Computed values

When AlCu (R-3m) is calculated with MACE-MPA-0 (machine-learned potential), the energy difference ΔE with respect to the P-1 phase is 87.62 meV/atom.

We ran BLYP on IrCu (Pm-3m) (remark: doubtful: it includes the strain energy of another functional's geometry) and found that its energy difference ΔE with respect to the P-1 phase is -82.79 meV/atom.

We ran r2SCAN on Al3Ag (Pm-3m) (remark: doubtful: it includes the strain energy of another functional's geometry) and found that its energy difference ΔE with respect to the P-1 phase is 58.91 meV/atom.

We ran LDA on Ba2LaRuO6 (C2/m) (remark: doubtful: it includes the strain energy of another functional's geometry) and found that its energy difference ΔE with respect to the P-1 phase is 0.04 meV/atom.

We ran PBEsol on Al2SiO5 (Cmcm) (remark: doubtful: it includes the strain energy of another functional's geometry) and found that its energy difference ΔE with respect to the P-1 phase is 74.91 meV/atom.